Simulation summary

Task: estimate the HSE06 hybrid DFT result for Zr₄PtCu [I422].
Answer: N(E) within ~0.2 eV of EF 0.664 states/eV per atom

Task: estimate the HSE06 hybrid DFT result for a two-dimensional crystal of UNI (remark: doubtful).
Answer: theoretical energy gap 0.7 eV

Q: What does HISS give for CoPd₄Zn [P4/mmm]?
A: The N(E) within ~0.2 eV of EF is 0.244 states/eV per atom, the spin polarisation near the Fermi level is -21.81 % and the maximum spin magnetic moment on a single atom is 2.543 Bohr magnetons.

Task: estimate the PET-OMat-S (machine-learned potential) result for Sr₂Ag₂CoO₂Se₂ [I4/mmm].
Answer: average volume per atom 19 Å^3/atom